We ran r2SCAN meta-GGA on CaY5 (#8) and found that its electrons outside the atoms per formula unit is 0.23.